DFT results

tetragonal AlCuGa4Te8 [P-42m, #111], gallium-site silicon (SiGa), 1 out of 8 | PBEsol (remark: doubtful) | net spin moment of the cell: 0.135 μB | largest spin moment on one atom: 0.013 μB